Compound	Symmetry	Functional	Remark	Energy of mixing from Rb3Bi and K3Bi in the Fm-3m structure [meV/atom]
cubic K-Rb-Bi compound K₂RbBi	#225	r2SCAN	doubtful: the cell and its end members may not have kept one structure	-22.41
KRb2Bi	F-43m	PBE	doubtful: the cell and its end members may not have kept one structure	-6.009